Computed values

r²SCAN+rVV10 run on H-terminated Si(110) (apart from the reaction site), gain peak (mostly the Si-H stretch of SiH bonded to three Si) in the infrared difference spectrum (after less before, reacting groups only, field normal to the surface, 20 cm-1 line width) of the step SiHCl3(g) → SiHCl2* + Cl* (at two bonded surface atoms (bare Si and bare Si)), slab model with a cell area of 1.3 nm² (remark: the product may have lower forms) finished: harmonic wavenumber = 2180 cm-1